Calculations on a surface Si atom (bonded to 3 Si, and to O of the adsorbate; 0.4 Å below the adsorbate-free surface's top heavy atom) beside reacted Si(OEt)4 (split into C6H15O3Si (on Si) and C2H5O (on Si)) on clean Si(100)-p(2×2) with buckled dimers (surface coverage 0.85 nm⁻²) with r2SCAN on r2SCAN+rVV10 geometries (remark: other products may be lower) yield a Si Bader charge (ground state) of 0.28 e and a final-state partial charge on Si from Bader analysis, including the charge of the core hole of -0.53 e.
Calculations on a Si atom (in a molecule with no bond to the surface; bonded to N and 3 C; one of 2 alike) of intact adsorbed SiMe3(NHSiMe3) on amorphous SiO2 with 4.1 OH groups/nm² (surface coverage 0.69 nm⁻²) with r2SCAN on r2SCAN+rVV10 geometries (remark: one small patch, and a learned potential made the glass; the surface is metastable, as it has a lower form) yield a Si Bader charge (ground state) of 2.87 e, a final-state partial charge on Si from Bader analysis, including the charge of the core hole of 2.10 e, an adsorbate Bader electron gain in the core-hole state (overstates charge transfer) of 0.06 and a max–min spread in initial-state Si 2p3/2 chemical shifts among like atoms of 0.12 eV.